Computed values

[r²SCAN] V2Co3 [Immm], under 12 GPa (remark: without LO-TO splitting): highest zone-center phonon = 323 cm-1
[optB88-vdW] Hf2CSe [R3m]: density of states within about 0.2 eV of the Fermi level = 0.131 states/eV per atom
[PET-OMAD-S (machine-learned potential)] GaBN2 [P-4m2] (remark: doubtful: the cell and its end members may not have kept one structure): energy of mixing from BN and GaN in the F-43m structure = 331.5 meV/atom
[r²SCAN] ordered PtGeTe0.5S0.5 [P2_1], under 10 GPa: longest distance from Te to its first shell of neighbours = 2.582 Å, change in volume = -6.342 %
[GGA-PBEsol] CuBS2 [I-42d], +3% axial strain in the [001] direction (remark: without LO-TO splitting): highest zone-center phonon = 642 cm-1
[AM05] GeSi10C [P3m1]: shear modulus (Hill average) = 58.44 GPa, Young's modulus (Hill average) = 145.6 GPa, elastic constant C11 = 166.8 GPa, elastic constant C12 = 59.73 GPa, elastic constant C13 = 46.89 GPa, elastic constant C33 = 219.6 GPa
[M06-HF] magnesium metastannate (MgSnO3) [Imma]: calculated band gap = 11.22 eV [expt.: MgSnO3 (phase not stated): optical gap 3.38 eV (film, direct allowed, spray-deposited from 1:1 Mg:Sn solution, annealed at 500 C, Tauc plot)]
[GGA-PBEsol] V3CN2 [Amm2]: lowest optical phonon at the zone centre (negative if imaginary) = 197.6 cm⁻¹, electron-phonon coupling constant λ = 0.290, electrons' mean free path at 300 K = 7.933 nm
[AM05] Sc2AuAl3 [Pmm2]: density of states within about 0.2 eV of the Fermi level = 0.582 states/eV per atom
[r²SCAN] Fr2AsCl5 [I4mm], -0.75% biaxial strain in the (001) plane: lowest optical phonon at the zone centre (negative if imaginary) = 30.25 cm⁻¹, mean electronic relative permittivity = 2.792, long-wavelength refractive index (mean over directions) = 1.671, birefringence (extraordinary less ordinary index) = -0.121
[GGA-PBEsol] MgPtTe [F-43m]: volume = 21.1 Å³/atom
[GGA-PBEsol] CsRbTe [F-43m]: Poisson's ratio (Hill average) = 0.327, longitudinal speed of sound in a polycrystal = 2.256 km/s, transverse speed of sound in a polycrystal = 1.144 km/s, elastic Debye temperature = 101.2 K
[rVV10] H2Sn2SOI2 [Cm]: electron effective mass = 0.35 m_e
[r²SCAN] MgSn2O5 [Cmcm]: formation energy = -2.09 eV/atom
[MS-PBEl] ordered Sr0.5Ca0.5Ir2Ge2 [Cmmm]: density of states within about 0.4 eV of the Fermi level = 0.280 states/eV per atom, energy of mixing from SrIr2Ge2 and CaIr2Ge2 in the I4/mmm structure = 4.080 meV/atom
[rSCAN] Al4PAs3 [R3m], at 6 GPa: calculated smallest direct gap = 2.531 eV
[MACE-MPA-0 (machine-learned potential)] CaCo2Si2N [I4/mmm]: shear modulus (Hill average) = 63.45 GPa, Young's modulus (Hill average) = 163.5 GPa, elastic constant C11 = 167.3 GPa, elastic constant C12 = 84.56 GPa, elastic constant C13 = 103.6 GPa, elastic constant C33 = 292.6 GPa
[HSE03] Rb3CuI2 [Immm], at the lattice parameters of Rb3AuI2: calculated smallest direct gap = 2.562 eV
[r²SCAN] Sc2IrAg [P4/mmm]: volume = 17.9 Å³/atom
[PBEsol+DMFT] Ru2Co2Ni [P2/m]: largest lasting moment of a d shell in the paramagnet = 1.184 μB, largest instantaneous moment of a d shell = 1.737 μB, mass enhancement of the quasiparticles = 2.464
[LDA] MoV2N [P4/nmm]: calculated band gap = 0.00 eV
[HISS] Co2PtNi [I4/mmm]: calculated band gap = 0.00 eV
[HSE] Pb2Zn2S3Se [R3m]: electron effective mass = 0.83 m_e
[PBEsol+U] smithsonite (zinc carbonate) [R-3c], under biaxial strain of -1% in the (11-20) plane: calculated band gap = 4.06 eV